Al3 Cu2 [#164], -1% biaxial strain in the (0001) plane
functional: PBE
density of states N(E) averaged over approximately EF ± 0.2 eV: 0.237 states/eV per atom

rubidium azide [#123], at 12 GPa
functional: PBE0
calculated direct gap Eg,dir: 5.733 eV